First-principles data

- monoclinic hafnia, pair made of a Cu interstitial defect and Hf-site Lu, net charge +2 e: r2SCAN (remark: such values missed their lab check, which had only other elements) initial-state Hf 4f core-level binding energy shift relative to the pristine crystal for an atom 2.8 Å from the defect center 0.50 eV, initial-state Hf 4f core-level binding energy shift relative to the pristine crystal for an atom 3.2 Å from the defect center 0.51 eV, initial-state Hf 4f core-level binding energy shift relative to the pristine crystal for an atom 4.5 Å from the defect center 0.62 eV